Q: What does r²SCAN give for monoclinic ordered Sc0.6In0.2Al0.2N (Cm)?
A: The volume is 11.0 Å3/atom.

Task: estimate the GGA-PBE result for monoclinic Pt3Pd5Ge8 (Pm) ((100) biaxial strain, ε = -0.5%).
Answer: D(E) averaged from about 0.4 eV below to about 0.4 eV above EF 0.302 states/eV per atom, strain energy 0.509 meV atom⁻¹ and average in-plane normal stress (+ tensile, − compressive) -0.798 GPa

Task: estimate the GGA-PBE result for rhombohedral In2O3 (R3m).
Answer: calculated direct gap Eg,dir 0.837 eV
In experiments on In2O3 (Ia-3), the band gap is 2.6 eV.

Q: What does MACE-MPA-0 (machine-learned potential) give for Cs4CaPb3Br12 (Im-3m)?
A: The bulk modulus B is 20 GPa.

Task: estimate the GGA-PBEsol result for tetragonal ordered BaHf0.5Ti0.5O3 (P4/mmm) (8 GPa).
Answer: volume 12.9 Å3/atom

Task: estimate the MACE-MPA-0 (machine-learned potential) result for hexagonal Ca2H3NO6 (P-62m) (remark: without LO-TO splitting).
Answer: highest optical phonon frequency at Γ 3717 1/cm

Q: What does GGA-PBEsol give for monoclinic Ta5Nb (P2/m) (remark: without LO-TO splitting)?
A: The highest optical phonon frequency at Γ is 174 1/cm.

Task: estimate the GGA-PBE result for hexagonal NiAl (P63/mmc) (remark: doubtful).
Answer: average vF 5.688 10⁵ m/s

Q: What does DFT-LDA give for tetragonal Sr2ScTaO6 (P4/mmm) (+5.4% shear deformation between [110] and [001]) (remark: doubtful)?
A: The electron effective mass m* is 0.40 m_0.

Task: estimate the GGA-PBEsol result for cubic Hg3NF3 (Pm-3m).
Answer: D(E) averaged from about 0.2 eV below to about 0.2 eV above EF 0.115 states/eV per atom

Q: What does PET-MAD-S 1.6 (machine-learned potential) give for orthorhombic ZnSiN2 (Ima2)?
A: The volume is 11.7 Å3/atom.

Task: estimate the TPSS result for rhombohedral PbGeSi4N8 (R3m).
Answer: electron effective mass m* 0.32 m_0

Task: estimate the GGA-PBE result for trigonal Ga2Al4AsPSb4 (P3m1) ((0001) biaxial strain, ε = -1.6%).
Answer: strain energy 5.606 meV atom⁻¹ and average in-plane normal stress (+ tensile, − compressive) -2.056 GPa

Q: What does PBE+D3(BJ) give for InGa2B2N5 (I-4m2)?
A: The heat of formation is -0.30 eV atom⁻¹.

Q: What does GGA-PBEsol give for hexagonal ZrWC2 (P-6m2) ((0001) biaxial strain, ε = -2%)?
A: The D(E) averaged from about 0.2 eV below to about 0.2 eV above EF is 0.625 states/eV per atom, the average vF is 3.323 10⁵ m/s, the strain energy is 18.27 meV atom⁻¹ and the average in-plane normal stress (+ tensile, − compressive) is -13.12 GPa.

Task: estimate the GFN1-xTB (tight binding) result for orthorhombic Ti2VC3 (Immm).
Answer: bulk modulus B 259 GPa